First-principles data

Crystal  Symmetry  Case  Theory  Result
TaCr3Ga2C2  P3m1, trigonal  -  DFT-r2SCAN  mean Bader charge (Ta) 1.23 e; mean Bader charge (Cr) 1.05 e; mean Bader charge (Ga) -0.50 e; mean Bader charge (C) -1.68 e
Fr2(NO2)(NO3)  Ima2, orthorhombic  -  r²SCAN shifted to the HSE06 gap  refractive index at long wavelengths 1.62; electronic permittivity 2.62; refractive index at 589 nm 1.64; birefringence at long wavelengths 0.115; birefringence at 589 nm 0.125; Abbe number 44
Ti3NbC2As2  P3m1, trigonal  -  DFT-r2SCAN  bulk modulus 189 GPa
Au3TaTe4  P-43m  -  DFT-r2SCAN  r2SCAN gap without the coupling 1.38 eV
LaYZnIn  F-43m, cubic  -  DFT-r2SCAN  interband ε2 (3 eV) 12; interband ε2 (5 eV) 5.3
titanium tin carbide  R-3m, rhombohedral  -  DFT-HSE06  calculated band gap 0.00 eV
La3IrPt  C2/m, monoclinic  -  DFT-r2SCAN  mean Bader basin volume (La) 28.1 Å³; mean Bader basin volume (Ir) 35.0 Å³; mean Bader basin volume (Pt) 36.0 Å³
C5H4NI  Fdd2, orthorhombic  -  r²SCAN+rVV10  field gradient Vzz (N) -8.79 ×10²¹ V/m²; field gradient's asymmetry (N) 0.27; quadrupole coupling size (N) 4.34 MHz; highest NQR line (N) 3.55 MHz; field gradient Vzz (I) 113 ×10²¹ V/m²; field gradient's asymmetry (I) 0.10
K3Np2O5F2  Cmcm, orthorhombic  237Np Mössbauer parameters  DFT-r2SCAN  mean isomer shift against NpAl2 -23 mm/s
La2AuAl6Si4  R-3m, rhombohedral  -  DFT-r2SCAN  electrons per atom (filled shells, Al 3p) 2.0; band centre from the Fermi level (filled shells, Al 3p) -4.45 eV; electrons per atom (filled shells, Si 3p) 3.1; band centre from the Fermi level (filled shells, Si 3p) -3.18 eV
BaMn(PO4)ClF  P21/c  -  r²SCAN+U  distance to the next valence band of its spin 0.15 eV
TiFe2Ir  P4/mmm  -  DFT-r2SCAN  net magnetic moment 1.21 μB/atom
green phase BaYb2CuO5  -  -  DFT-HSE06  calculated band gap 3.11 eV
TlSr2AtO6  R3, rhombohedral  -  DFT-r2SCAN  electrons per atom (filled shells, O 2p) 5.1; band centre from the valence band top (filled shells, O 2p) -2.67 eV
RbKEu2Bi2  P4mm, tetragonal  -  r²SCAN+rVV10  energy above hull 42 meV/atom; cohesive energy 2.74 eV/atom; density 5.35 g/cm³; formation energy with spin-orbit coupling -0.787 eV/atom
Sc2NiAg  P4/mmm, tetragonal  -  DFT-r2SCAN  interband ε2 (0.5 eV) 28; interband ε2 (0.75 eV) 14; interband ε2 (1 eV) 9.1; interband ε2 (1.25 eV) 6.0; interband ε2 (1.5 eV) 5.0; interband ε2 (2 eV) 8.0
La2CoAuN  P4/mmm  -  DFT-r2SCAN  mean Bader charge (La) 1.54 e; mean Bader charge (Co) 0.04 e; mean Bader charge (Au) -1.50 e; mean Bader charge (N) -1.61 e
CaNiTi2O6  C2/c, monoclinic  -  r²SCAN+U  effective density of valence states at 300 K 2.2e+20 per cm³; distance to the next valence band of its spin 0.13 eV; distance to the valence top of the other spin 0.41 eV
IrPdAl2  P4/mmm, tetragonal  -  DFT-r2SCAN  permittivity at 633 nm (ε1) -1.1; permittivity at 633 nm (ε2) 13
MnPd7Au4  P-1, triclinic  -  DFT-r2SCAN  formation energy -0.20 eV/atom
K2NiAs2  Cmcm, orthorhombic  -  r²SCAN+rVV10 shifted to the HSE06 gap  refractive index at 589 nm (along a) 4.64; refractive index at 589 nm (along b) 3.30; refractive index at 589 nm (along c) 3.97
HgV2Se4  C2/m, monoclinic  -  r²SCAN+rVV10  nearest neighbours (V–Se) 2.46 Å; nearest neighbours (Hg–Hg) 3.36 Å
Ag6GaSb  P4/mmm, tetragonal  -  DFT-r2SCAN  mean Bader charge (Ag) -0.04 e; mean Bader charge (Ga) 0.27 e; mean Bader charge (Sb) -0.05 e
PuRe2SiC  Cmcm, orthorhombic  -  DFT-r2SCAN  calculated band gap with spin-orbit coupling 0.00 eV